At the HSE06 level, Mo on Al's site in luzonite Ga3AlAs4 (space group P-43m) (an ordered alloy) shows a zero phonon line (hole capture at charge 0) of 0.89 eV, a relaxation energy (hole capture at charge 0) of 0.09 eV, an emission peak if radiative (hole capture at charge 0) of 0.80 eV and an emission width at 300 K (hole capture at charge 0) of 0.16 eV.